First-principles data

formula & space group & theory & result \\
\hline
Ba2F2SnTe2 & #115 & r²SCAN+rVV10 & electron density of states mass 1.9 m_e; effective density of conduction states at 300 K 6.7e+19 per cm³; distance to the next conduction band 0.00 eV; hole mass 1.0 m_e; hole density of states mass 3.4 m_e; effective density of valence states at 300 K 1.5e+20 per cm³ \\
C14H32N2O8P2 & #2 & r²SCAN+rVV10 & electron density of states mass 3.9 m_e; effective density of conduction states at 300 K 1.9e+20 per cm³; distance to the next conduction band 0.30 eV; hole mass 17 m_e; hole density of states mass 12 m_e; effective density of valence states at 300 K 1.1e+21 per cm³ \\
FeVO3 & P21/c & r²SCAN+U & electron density of states mass 11 m_e; effective density of conduction states at 300 K 8.9e+20 per cm³; distance to the next conduction band of its spin 0.00 eV; hole mass 27 m_e; hole density of states mass 13 m_e; effective density of valence states at 300 K 1.2e+21 per cm³ \\
CrH8N2O4 & #12 & r²SCAN+rVV10 & electron density of states mass 3.2 m_e; effective density of conduction states at 300 K 1.5e+20 per cm³; distance to the next conduction band 0.10 eV; hole mass 6.0 m_e; hole density of states mass 4.9 m_e; effective density of valence states at 300 K 2.8e+20 per cm³ \\